With rev-vdW-DF2, we obtain for SrMgPt2Sn [I-4m2] a density of states within about 0.4 eV of the Fermi energy of 0.473 states/eV per atom.
With rMS-RPBEl, we obtain for RuIr5 (100) [Cmmm] (7.6 Å slab) a vacuum work function of 5.42 eV.
Calculations on Y3AlN [Pm-3m] with HSEsol yield a density of states within about 0.4 eV of the Fermi energy of 0.334 states/eV per atom.
With r2SCAN meta-GGA, we obtain for a Ga_As center in HfRhAs [Pnma] (1 out of 8) a unit-cell parameter a of 6.554 Å, a b-axis lattice constant of 3.911 Å, a lattice constant c of 7.591 Å, a mean distance between the dopant and its 9 nearest neighbours of 2.663 Å and a volumetric strain based on volume per atom of 0.232 %.
Calculations on RuIrCu2Al8 [C222] with r2SCAN+SOC yield a density of states within about 0.4 eV of the Fermi energy of 0.357 states/eV per atom.
With HSE06 hybrid DFT, we obtain for a V_Ge^0 center (next to 4 Ge) in Ge2Si [P31m] (36-atom simulation cell) a highest spin magnetic moment among all atomic sites of 0.000 μ_B.
Calculations on a V_Ca^0 center in Ca2PdCu4Ge3 [P-4m2] (30-atom simulation cell) with vdW-DF2 yield a density of states within about 0.4 eV of the Fermi energy of 0.422 states/eV per atom.
Calculations on an Al_Fe^0 center (13-fold site) in Fe6Al2B [P-62m] (27-atom supercell, elemental reference states) with HSE06 hybrid DFT (remark: doubtful: it includes the strain energy of another functional's geometry) yield an energy of formation of 0.97 eV.